Calculated properties

formula & space group & functional & electron effective mass m* [m_e] \\
\hline
Zn$_{2}$CaRb$_{2}$Se$_{4}$ & C2/m & TASK & 0.51 \\